Calculated properties

Within MS1, ZrAg3NaSe4 [P-43m] is found to have an E_form of -0.76 eV per atom.